Simulation summary

## ZnMgSi2O6(001) (space group C2/c), 5.0 Å slab
r²SCAN results
ionization energy: 6.2 eV

## Na2FrP(100) (space group Pmmn), 7.4 Å slab
r²SCAN results
ionization energy: 2.6 eV

## BSe (boron monoselenide), atomically thin sheet
HSE results
ionization energy: 6.3 eV

## pyrite-type GeN2 (space group Pa-3), (001) surface, 11.7 Å film
r²SCAN results
ionization energy: 5.2 eV

## InSbSe3, neutral Sb on the In site (Sb_In) in a sheet, simulation box of 35 atoms
HISS results
remark: doubtful
ionization energy: 6.0 eV

## Fe2P2O7 (iron(II) pyrophosphate), thin film exposing the (010) face, around 12 Å in thickness
HSE results
remark: doubtful
ionization energy: 5.9 eV

## Ga2In3PAs4(010) (space group Cm), 8.3 Å slab
r²SCAN results
ionization energy: 5.2 eV

## CdBeSe2(010) (space group Pmc21), 13.9 Å slab
SCAN+rVV10 results
ionization energy: 5.7 eV

## CdGeN2 (cadmium germanium nitride), thin film exposing the (010) face, thickness ≈ 14 Å, indices referred to the ordered cell
vdW-DF3-opt2 results
ionization energy: 6.1 eV

## ZnCd3S3Te(11-20) (space group P3m1), 8.3 Å slab
r²SCAN results
ionization energy: 5.8 eV

## CsNa2TaS4 (space group I-42m), (100) surface, 14.4 Å film
GGA-PBEsol results
ionization energy: 6.0 eV

## In3NP2(100) (space group Imm2), 7.9 Å slab
GGA-PBEsol results
ionization energy: 5.3 eV

## CaBaTe4(100) (space group P4/nbm), 3.4 Å slab
HSE results
ionization energy: 5.0 eV

## AuAsO4 (space group I-4), (100) surface, 6.0 Å film
HSE results
ionization energy: 8.9 eV

## InLiI4O12, atomically thin sheet
PBEsol+U results
ionization energy: 6.8 eV

## Hg2Cd3S3Se2(100) (space group C2), 9.4 Å slab
r²SCAN results
ionization energy: 6.1 eV